We ran DFT (r2SCAN) on ScMgCsSe3 (space group P2_1/m, no. 11) and found that its electronic band gap at the r2SCAN level without SOC is 2.17 eV.

When Au3Pd4Fe (space group P4/mmm, no. 123) is calculated with DFT (r2SCAN), the volume scaling exponent of the magnetic moment is 0.17 and the bulk modulus is 167 GPa.

We ran DFT (r2SCAN) on Au2Ag3Mg3 (space group Pmmm, no. 47) and found that its calculated E_gap with SO coupling is 0.00 eV.

When Th2BO8P (space group P2_1/c, no. 14) is calculated with hybrid DFT (HSE06), the calculated direct gap Eg^dir is 6.66 eV, the calculated E_gap with SO coupling is 6.66 eV and the calculated smallest direct gap including spin–orbit coupling (SOC) is 6.66 eV.

When Al3Ga2Ag6 (space group R-3m, no. 166) is calculated with DFT (r2SCAN), the small-sphere absorption in water over the 400–700 nm range is 9.6 μm²/μm³ and the small-sphere absorption in water over the 700–1350 nm range is 2.4 μm²/μm³.

When AlCo8Zr3 (space group P3m1, no. 156) is calculated with DFT (r2SCAN), the principal component of the electric field gradient at the aluminum site is -0.06 ×10²¹ V/m², the asymmetry parameter η of the Al EFG tensor is 0.00, the magnitude of e²qQ/h at the Al site is 0.205 MHz and the highest Al NQR frequency is 0.061 MHz.

We ran DFT (r2SCAN) on InY2La (space group P4/mmm, no. 123) and found that its ε2^inter(3 eV) is 12 and its ε2^inter(5 eV) is 4.4.

We ran DFT (r2SCAN) on LaMn2P2 (space group I4/mmm) and found that its calculated electronic band gap is 0.00 eV.

When SrPuH2Cl8 (space group C2/m) is calculated with r²SCAN+rVV10, the occupation n_6d per Pu atom is 2.2, the occupation n_5f per Pu atom is 4.9, the occupied Pu 5f band center relative to the valence band maximum is -1.09 eV, the occupation n_1s per H atom is 0.4, the occupied H 1s band center relative to the valence band maximum is -5.66 eV and the occupation n_3p per Cl atom is 5.4.

We ran DFT (r2SCAN) on InAg2Er (space group Fm-3m, no. 225) and found that its DOS at the Fermi level is 0.33 per eV per atom.

When Zn5AuY2 (space group Cmcm, no. 63) is calculated with DFT (r2SCAN), the ΔHf is -0.50 eV per atom.

When VZn2BiO6 (space group P-1, no. 2) is calculated with r²SCAN shifted to the HSE06 gap, the photon energy hν at the 1 per micron onset of direct absorption is 4.08 eV, the calculated E_onset − Eg is 0.04 eV, the photon energy hν at the 10 per micron onset of direct absorption is 4.30 eV, the direct absorption coefficient at 589 nm is 0.00 per μm and the ideal PCE at 0.5 μm absorber thickness (direct transitions only) is 0.0 %.

We ran DFT (r2SCAN) on TbPtSn (space group Pnma) and found that its dNN(Pt–Sn) is 2.68 Å and its dNN(Tb–Pt) is 3.02 Å.

When Sr2Fr3F7 (space group I4/mmm, no. 139) is calculated with DFT (r2SCAN), the mean Fr Bader volume is 40.9 Å³, the mean Sr Bader volume is 16.4 Å³ and the mean F Bader volume is 17.9 Å³.

We ran r²SCAN+rVV10 on Cd2MgSe2S (space group Cmc2_1, no. 36) and found that its electron density-of-states effective mass is 0.18 mₑ, its conduction-band effective DOS at 300 K is 1.8e+18 cm⁻³, its energy separation to the next conduction band is 1.22 eV, its hole effective mass mh* is 1.4 mₑ, its valence-band density-of-states effective mass is 1.7 mₑ and its Nv at 300 K is 5.4e+19 cm⁻³.

When Tc2GdP2 (space group I4/mmm, no. 139) is calculated with DFT (r2SCAN), the occupation n_5d per Gd atom is 2.1, the gadolinium 5d band centre (filled states only, Fermi level at zero) is -2.93 eV, the occupation n_4f per Gd atom is 7.1, the gadolinium 4f band centre (filled states only, Fermi level at zero) is -5.28 eV, the occupation n_4d per Tc atom is 6.4 and the technetium 4d band centre (filled states only, Fermi level at zero) is -2.54 eV.

We ran DFT (r2SCAN) on Ga3Ru2CoSc3 (space group P-62m, no. 189) and found that its unscreened plasma energy of the conduction electrons is 3.41 eV, its minimum principal-axis bare plasma energy ħω_p,min is 2.82 eV, its lowest plasmon energy is 14.43 eV, its Q_LSP (−ε′/ε″) at 633 nm is 0.03, its solar absorptance of an opaque sample is 40 % and its light transmittance τv of a 10 nm layer is 24 %.

When NpNi2K2S4 (space group C2/m, no. 12) is calculated with DFT (r2SCAN), the dNN(Ni–S) is 2.31 Å, the dNN(Np–S) is 2.70 Å and the dNN(K–S) is 3.20 Å.

When VPuCsS4 (space group P2_1/m, no. 11) is calculated with r²SCAN+rVV10, the occupation n_5p per Cs atom is 6.0, the cesium 5p band centre (filled states only, Fermi level at zero) is -8.94 eV, the occupation n_6d per Pu atom is 2.1, the occupation n_5f per Pu atom is 5.3, the plutonium 5f band centre (filled states only, Fermi level at zero) is -1.11 eV and the occupation n_3d per V atom is 3.7.

We ran DFT (r2SCAN) on double perovskite IrLuBa2O6 and found that its ε2^inter(3 eV) is 1.7 and its ε2^inter(5 eV) is 0.60.

We ran r²SCAN+rVV10 on Zr2InTe4 (space group P2/m, no. 10) and found that its bulk modulus K is 28 GPa.

We ran r²SCAN+SOC on VCoNi2 (space group I-4m2) and found that its μ_orb of V (spins ∥ c) is -0.005 Bohr magnetons, its μ_orb of Co (spins ∥ c) is 0.057 Bohr magnetons, its μ_orb of V (spins ∥ a) is -0.008 Bohr magnetons and its μ_orb of Co (spins ∥ a) is 0.050 Bohr magnetons.

When AlIn2Sc (space group P4/mmm, no. 123) is calculated with DFT (r2SCAN), the occupation n_3d per Sc atom is 2.1, the scandium 3d band centre (filled states only, Fermi level at zero) is -1.93 eV, the occupation n_5s per In atom is 1.1, the indium 5s band centre (filled states only, Fermi level at zero) is -6.13 eV, the occupation n_5p per In atom is 2.2 and the indium 5p band centre (filled states only, Fermi level at zero) is -3.73 eV.

When Zn3Pt12Ti (space group P4/mmm, no. 123) is calculated with DFT (r2SCAN), the V/N is 14.8 Å³ per atom.